DFT results

SrSc6Hf7N14 in #148; r²SCAN; bulk modulus: 228 GPa
Ta8SbSe in #51; r²SCAN; elongation of the equilibrium shape: 1.01; flatness of the equilibrium shape: 21.95; share of the equilibrium shape on its main form of face: 92 %; sphericity of the equilibrium shape: 0.28
Nb4RuRh3Ge4 in #215; r²SCAN; density: 8.46 g/cm³; energy above competing phases: 51 meV/atom; cohesive energy: 5.88 eV/atom; states at Fermi level: 0.56 per eV per atom
Ir4GeAs3 in #6, H interstitial; r²SCAN; change of the cell's net moment with one H atom added: 0.00 μB
RaLa2O4 (100) in #62; r²SCAN; surface energy: 0.7 J/m²
Li3Cu3P2Se8 in #217; r2SCAN+rVV10; formation energy: -0.5 eV per atom
hexagonal potassium lanthanum tetrafluoride in #174; HSE; calculated band gap: 9.3 eV
Mg2RuCl6 in #12; r2SCAN+rVV10; formation energy: -1.7 eV per atom
RbKNb2O6 in P4mm; r²SCAN; volume: 13 Å³ per atom
InNbMoO7 in #11; r²SCAN; electronic permittivity by r2SCAN: 4.72
Ta2WC3 in R-3m; r²SCAN; formation energy: -0.4 eV per atom
B2 MnNi in Pm-3m; r²SCAN; root-mean-square Fermi velocity: 6.19 10⁵ m/s; plasma frequency along a: 6.34 eV; plasma frequency along b: 6.34 eV; plasma frequency along c: 6.34 eV
Te24O49 in P1; r2SCAN+rVV10; energy above competing phases: 37 meV/atom
Ni2ZnGa in #4; r²SCAN; bulk modulus: 161 GPa
Li2SrS2 in Pnma; r²SCAN; density: 2.86 g/cm³; energy above competing phases: 70 meV/atom; cohesive energy: 3.99 eV/atom
TlMgB5O10 (10-1) in #14, on: anion; r²SCAN; adsorption energy of H on an anion: -1.89 eV
Rb3NbTeS3 in #62; r2SCAN+rVV10; volume: 34 Å³ per atom
Be2GeO4 in #148, N-on-O substitution; the study of a defect (r2SCAN, against HSE06's band edges); defect's formation energy in mid-gap, under the growth that favours it: 2.94 eV
Ba2BiI in #166; HSE; magnetic moment: 0.0 μB per atom
Zr5AgHg2 in #139; r²SCAN; magnetic moment: 0.0 μB per atom
In7Te8Cl5 in #1; r2SCAN+rVV10; volume: 34 Å³ per atom
ThCu2As2 in #62; r2SCAN+rVV10; volume: 19 Å³ per atom
barium hydride iodide in #129; HSE; calculated band gap: 3.6 eV
thallium(I) metavanadate in #11; r2SCAN+rVV10; calculated band gap: 2.0 eV